ordered In0.75Ga0.25Te0.5Se0.5 [No. 160] by r2SCAN+rVV10 (remark: doubtful: the gap is so narrow that the bands may be inverted) => electron effective mass 0.12 electron masses
Cs2Na2OI2 [No. 139] by HLE16 => electron effective mass 0.44 electron masses
CsKBr2 [R-3m] by HSE06 => electron effective mass 0.38 electron masses
FeSeS [No. 31] by vdW-DF-C09 => electron effective mass 1.41 electron masses
Cs2K2CdP2 [No. 166] by SCAN => electron effective mass 0.32 electron masses
NaTlTeSe4 [No. 8] by r2SCAN => electron effective mass 0.25 electron masses
Sr2AgAuAsPO8 [No. 38] by mBEEF => electron effective mass 0.42 electron masses
Zn5NiO6 [No. 12] by PBEsol => electron effective mass 0.21 electron masses